- orthorhombic HfNbTiGeO₈ in No. 16: AM05 (remark: doubtful: the cells may be in different spin or electronic states, so their differences needn't come from the stated change) density of states within about 0.4 eV of the Fermi energy 0.305 states/eV per atom, electron spin polarization in an energy window around EF 32.51 %, maximum spin magnetic moment on a single atom 0.380 Bohr magnetons
- L12 Pt₃Cd: LAK density of states within about 0.4 eV of the Fermi energy 0.767 states/eV per atom
- yuanjiangite (AuSn), aluminum-for-tin substitution, doped with 25% aluminum: PBEsol density of states within about 0.4 eV of the Fermi energy 0.319 states/eV per atom
- orthorhombic HfZrTiN₃ in No. 44, neutral titanium on the hafnium site, simulation box of 30 atoms: rev-vdW-DF2 density of states within about 0.4 eV of the Fermi energy 0.402 states/eV per atom
- Ac in Fm-3m, Cs substituting for Ac, 3.7% Cs: SCAN (remark: doubtful) density of states within about 0.4 eV of the Fermi energy 1.582 states/eV per atom
- trigonal In₂GaAs₂Sb in No. 156, neutral indium vacancy (next to 3 As and 1 Sb), simulation box of 24 atoms: PBEsol density of states within about 0.4 eV of the Fermi energy 0.345 states/eV per atom
- trigonal In₂GaTe₃ in No. 164: optB88-vdW density of states within about 0.4 eV of the Fermi energy 0.421 states/eV per atom
- face-centered cubic Au, neutral boron interstitial defect, simulation box of 27 atoms: PBE (remark: doubtful) density of states within about 0.4 eV of the Fermi energy 0.282 states/eV per atom
- Sr2FeO3Cl in P4/nmm, N substituting for O (next to 2 Fe), 16.7% N: SCAN density of states within about 0.4 eV of the Fermi energy 0.111 states/eV per atom, electron spin polarization in an energy window around EF 10.15 %, total spin magnetic moment of the cell 8.973 Bohr magnetons, maximum spin magnetic moment on a single atom 3.953 Bohr magnetons
- trigonal Ge₂SiC in No. 156: PBEsol density of states within about 0.4 eV of the Fermi energy 0.191 states/eV per atom
- monoclinic Li₄CuFeCl₈ in No. 12: r2SCAN density of states within about 0.4 eV of the Fermi energy 0.142 states/eV per atom, electron spin polarization in an energy window around EF -86.62 %, maximum spin magnetic moment on a single atom 3.745 Bohr magnetons
- hexagonal TaP in No. 187, tellurium-for-phosphorus substitution, 25% Te doping, -1.2% biaxial strain in the (0001) plane: LDA density of states within about 0.4 eV of the Fermi energy 0.340 states/eV per atom